We ran SevenNet-l3i5 (machine-learned potential) on Ti6GaAs in P-6m2 (+1% biaxial strain in the (0001) plane) and found that its energy relative to the unstrained cell is 1.531 meV/atom and its mean in-plane stress, positive in tension is 1.490 GPa. We ran DFT (PBE) on ordered Mg0.375Cd0.375Zn0.25O in Pmm2, orthorhombic (biaxially strained by +3% in the (001) plane) and found that its energy relative to the unstrained cell is 14.26 meV/atom and its mean in-plane stress, positive in tension is 6.685 GPa. When B3N5Sb2 in R3m, rhombohedral (+1% uniaxial deformation along [0001]) is calculated with SevenNet-l3i5 (machine-learned potential), the energy relative to the unstrained cell is 1.384 meV/atom and the uniaxial stress, positive in tension is 4.481 GPa. When Cd3SeTe2 in P3m1, trigonal (-1.2% uniaxial deformation along [0001]) is calculated with DFT (PBEsol), the energy relative to the unstrained cell is 0.758 meV/atom and the uniaxial stress, positive in tension is -0.603 GPa.